DFT results

LuCaSi2 [P2_1/m] by r²SCAN => D_calc 5.24 g/cc, signed distance to the hull of all other phases (positive above) 73 meV atom⁻¹, cohesive energy of the solid 4.59 eV per atom, N(EF) 0.47 per eV per atom
MnFeRh2 [Fm-3m] by r²SCAN => D_calc 9.55 g/cc, signed distance to the hull of all other phases (positive above) -6 meV atom⁻¹, cohesive energy of the solid 5.06 eV per atom, N(EF) 0.29 per eV per atom
Pt2IrZr [P4/mmm] by GGA-PBEsol => D_calc 17.86 g/cc, signed distance to the hull of all other phases (positive above) 22 meV atom⁻¹, N(EF) 0.68 per eV per atom
MoLaB4 [Pbam] by r²SCAN => D_calc 6.64 g/cc, signed distance to the hull of all other phases (positive above) 43 meV atom⁻¹, cohesive energy of the solid 6.24 eV per atom
OsWNb3 [R-3m] by r²SCAN => D_calc 13.05 g/cc, signed distance to the hull of all other phases (positive above) 31 meV atom⁻¹, cohesive energy of the solid 7.29 eV per atom, N(EF) 0.50 per eV per atom
Mg11GdSi12O36 [Pmm2] by r²SCAN0 => D_calc 4.51 g/cc, signed distance to the hull of all other phases (positive above) 310 meV atom⁻¹
Nb12Si11B [Amm2] by GGA-PBEsol => D_calc 6.70 g/cc, signed distance to the hull of all other phases (positive above) 88 meV atom⁻¹, N(EF) 0.51 per eV per atom
Ir6Cs3Ge5Si [Imm2] by r²SCAN => D_calc 8.64 g/cc, signed distance to the hull of all other phases (positive above) 46 meV atom⁻¹, cohesive energy of the solid 4.94 eV per atom, N(EF) 0.53 per eV per atom
Nb2AlLiTeSe3Cl3 [R3] by optB86b-vdW => D_calc 4.10 g/cc, signed distance to the hull of all other phases (positive above) 56 meV atom⁻¹, N(EF) 0.27 per eV per atom
GaNi2Sb [Pmn2_1] by r²SCAN+rVV10 => D_calc 8.63 g/cc, cohesive energy of the solid 4.15 eV per atom, N(EF) 0.307 per eV per atom
Cu2Pb6SrS8 [C222] by r²SCAN => D_calc 6.77 g/cc, signed distance to the hull of all other phases (positive above) 41 meV atom⁻¹, cohesive energy of the solid 3.70 eV per atom
ZnIr2Ni9 [P-3m1] by r²SCAN => D_calc 11.80 g/cc, signed distance to the hull of all other phases (positive above) 15 meV atom⁻¹, cohesive energy of the solid 4.83 eV per atom, N(EF) 1.06 per eV per atom